Computed values

r2SCAN+rVV10 predicts that HfO2 (polar orthorhombic, No. 29) doped with La and Ta on 6.25% and 6.25% of the cation sites respectively ((001) epitaxial film, 0% biaxial strain, alloy modeled by one Hf28La2Ta2O64 SQS) has an effective coordination number around La of 6.8, a mean bond length at La sites of 2.367 Å, an effective coordination number around Hf of 6.7, a mean bond length at Hf sites of 2.134 Å, an effective coordination number around Ta of 6.5 and a mean bond length at Ta sites of 2.045 Å.